{"compound": "TaCo₆Ag₅", "space_group": "Cmmm", "method": "PBEsol", "volume [Å³/atom]": 13.5}
{"compound": "Pt5SSe8Te", "space_group": "P3m1", "system": "+2% biaxial strain in the (0001) plane", "method": "r²SCAN+D3(BJ)", "volume [Å³/atom]": 20.9}